DFT results

DD-RSH-CAM run on alpha-aluminium trifluoride [R-3c, rhombohedral], manganese interstitial (remark: a lower state may be missing; a further charge may be stable; this method missed its lab check) finished: minimum stable charge q_min = -3 e
r2SCAN run on Cu at the Rh(111)/TiN(001) coincidence interface, solute on an Rh site, 1.2 Å from the interface, 1.00 nm²/solute, 16:11 matched surface cells, rotated 4.3°, TiN strained by 2.4%/-0.8% (remark: not checked against measurements; an idealized interface, with no sites tried inside the TiN) finished: segregation energy ΔE_seg from a bulk Rh substitutional site (negative if bound) = -0.25 eV
optB88-vdW//rev-vdW-DF2 run on surface reaction HCOOH_ads → COOH_ads + H_ads on Mo(321) with 1.2 × 10¹⁴ cm⁻² of preadsorbed C6H6, supercell area of 1.67 nm² (remark: the same calculation in rev-vdW-DF2 missed its lab check on clean surfaces' barriers) finished: activation energy from the adsorbed reactant = 0.36 eV, activation barrier for the back reaction starting from separately adsorbed products = 0.97 eV
HSE06 (relaxed in HSE06) run on interstitial fluorine in amorphous indium gallium zinc oxide (In:Ga:Zn = 2:1:3), site where it relaxes to a fluoride ion in the -1 charge state, d(F–Zn) = 2.09 Å, d(F–In) = 2.27, 2.37 Å, EF = EC, μ_F = ½E(F2) (remark: a learned potential made the glass; not checked against measurements; one site in one model) finished: formation energy at charge -1 = -3.23 eV